First-principles data

CdZnSSe [P3m1] / PBEsol / formation energy: -0.65 eV/atom